Calculated properties

formula & symmetry & case & expt. & method & result \\
\hline
Sc5InN6 & C2/m & +1% biaxial strain in the (001) plane, other dimensions held & - & DFT-PBE & average nearest-neighbor distance 2.256 Å; shortest In nearest-neighbour distance 2.343 Å; maximum first-shell bond length around indium 2.352 Å \\
3C-SiC & F$\bar{4}$3m & - & band gap = 2.36 eV (3C, 298 K) & GW (G0W0 from PBE) & theoretical electronic band gap 2.23 eV \\